Calculated properties

We ran DD-PBE0 on HSE06 geometries on rhenium in an interstitial position (Re_i) in Si (charge 0, spin 1/2, about D2 symmetry, nucleus: Si with 4 Si at 2.35 to 2.36 Å, 5.95 Å from the atom with the most spin, mean of 4 alike) (remark: sensitive to the k-mesh) and found that its net spin within the atom's Voronoi cell is 0.010 electrons.